First-principles data

Crystal	Symmetry	Case	Theory	Remark	S_F, summed over both spins [Å⁻²]	⟨v_F⟩ [×10⁵ m/s]	Density of states at the Fermi level [states/(eV atom)]
Au3Hf	Pmmn, #59	with the a axis shorter than b	DFT (PBEsol)	not checked against measurements	21.5	6.28	0.397
OsHfP	P-62m, #189	-	TASK	not checked against measurements; the lattice has imaginary phonons at 295 K in one or more functionals	18.7	3.58	0.648